First-principles data

[DFT-r2SCAN] tetragonal TiGeAs (space group P4/nmm): bare Drude plasma energy = 4.71 eV, unscreened plasma energy (minimum over polarisation directions) = 2.23 eV, energy of the lowest-lying plasmon = 19.05 eV, opaque-surface solar absorptance α_sol = 47 %, VLT (10 nm film) = 19 %, hyperbolic bandwidth = 0.00 eV
[DFT-r2SCAN] tetragonal Y₂ScIn (space group P4/mmm): bare Drude plasma energy = 2.68 eV, energy of the lowest-lying plasmon = 12.69 eV, plasmonic quality factor −ε1/ε2 at 633 nm = 0.45, opaque-surface solar absorptance α_sol = 43 %, VLT (10 nm film) = 38 %, hyperbolic bandwidth = 0.00 eV
[DFT-r2SCAN] tetragonal ScFeCo₂C (space group P4/mmm): bare Drude plasma energy = 1.55 eV, unscreened plasma energy (minimum over polarisation directions) = 1.10 eV, energy of the lowest-lying plasmon = 11.18 eV, opaque-surface solar absorptance α_sol = 48 %, VLT (10 nm film) = 23 %, hyperbolic bandwidth = 0.00 eV
[DFT-r2SCAN] triclinic Ag₂Zn₂Ga₅ (space group P1̄): bare Drude plasma energy = 6.70 eV, unscreened plasma energy (minimum over polarisation directions) = 5.10 eV, energy of the lowest-lying plasmon = 12.54 eV, plasmonic quality factor −ε1/ε2 at 633 nm = 0.60, opaque-surface solar absorptance α_sol = 23 %, VLT (10 nm film) = 11 %
[DFT-r2SCAN] Th2SbN2 (space group I4/mmm): bare Drude plasma energy = 3.88 eV, unscreened plasma energy (minimum over polarisation directions) = 0.37 eV, energy of the lowest-lying plasmon = 1.66 eV, energy width of the transparent range above the plasmon = 0.00 eV, opaque-surface solar absorptance α_sol = 60 %, VLT (10 nm film) = 79 %
[DFT-r2SCAN] YB2C (space group Pbam): bare Drude plasma energy = 3.74 eV, unscreened plasma energy (minimum over polarisation directions) = 3.19 eV, energy of the lowest-lying plasmon = 17.44 eV, opaque-surface solar absorptance α_sol = 54 %, VLT (10 nm film) = 51 %, hyperbolic bandwidth = 0.00 eV
[DFT-r2SCAN] YPd4In2Ga (space group R-3m): bare Drude plasma energy = 5.59 eV, unscreened plasma energy (minimum over polarisation directions) = 4.93 eV, energy of the lowest-lying plasmon = 12.31 eV, plasmonic quality factor −ε1/ε2 at 633 nm = 0.55, opaque-surface solar absorptance α_sol = 36 %, VLT (10 nm film) = 41 %
[DFT-r2SCAN] orthorhombic MgHf₃N (space group Cmcm): bare Drude plasma energy = 3.18 eV, unscreened plasma energy (minimum over polarisation directions) = 1.83 eV, energy of the lowest-lying plasmon = 15.39 eV, opaque-surface solar absorptance α_sol = 48 %, VLT (10 nm film) = 25 %, hyperbolic bandwidth = 0.00 eV